Within PET-OMat-S (machine-learned potential), AlCoRuTi (Pmmm) is found to have a lowest optical-branch frequency at the BZ center (negative for an imaginary mode) of 195.6 cm⁻¹.
Within MACE-MPA-0 (machine-learned potential), Al5InAs3P3 (P3m1) is found to have a lowest optical-branch frequency at the BZ center (negative for an imaginary mode) of 37.54 cm⁻¹.
Ni2TiPdGe2 (P-6m2) was studied in PET-OMat-S (machine-learned potential), where its lowest optical-branch frequency at the BZ center (negative for an imaginary mode) equals -99.45 cm⁻¹.
Within DFT (PBEsol), AlNbO4 (aluminum niobate) (P2_12_12) ((100)-plane biaxial strain: +0.5%) is found to have a lowest optical-branch frequency at the BZ center (negative for an imaginary mode) of 131.5 cm⁻¹, an ε∞ (isotropic average) of 5.525 and a n_avg (long-wavelength limit, mean over directions) of 2.351.
Mg2SrAs2O8 (P-3) was studied in MACE-MPA-0 (machine-learned potential), where its lowest optical-branch frequency at the BZ center (negative for an imaginary mode) equals 62.38 cm⁻¹.
Within DFT (PBEsol), NiAuS2 (P2/c) is found to have a lowest optical-branch frequency at the BZ center (negative for an imaginary mode) of 47.52 cm⁻¹.
CSe2 (P42/mnm) was studied in optB88-vdW, where its lowest optical-branch frequency at the BZ center (negative for an imaginary mode) equals 30.74 cm⁻¹.
Within DFT (PBEsol), YTa7O19 (yttrium heptatantalate) (P-6c2) is found to have a lowest optical-branch frequency at the BZ center (negative for an imaginary mode) of 41.05 cm⁻¹, an ε∞ (isotropic average) of 5.549, a n_avg (long-wavelength limit, mean over directions) of 2.356 and a double refraction (ne − no) of 0.082.
Sc5Au3 (P4/mmm) was studied in HSE06 hybrid DFT, where its lowest optical-branch frequency at the BZ center (negative for an imaginary mode) equals 44.50 cm⁻¹.
C8H12N4 (P-1) was studied in HSE06+D3(BJ), where its lowest optical-branch frequency at the BZ center (negative for an imaginary mode) equals 62.00 cm⁻¹.
Within DFT (PBEsol), In9GaPb2 (P4/mmm) is found to have a lowest optical-branch frequency at the BZ center (negative for an imaginary mode) of 13.28 cm⁻¹.
Within MACE-MPA-0 (machine-learned potential), Ti3S5 (C2/c) is found to have a lowest optical-branch frequency at the BZ center (negative for an imaginary mode) of 91.81 cm⁻¹.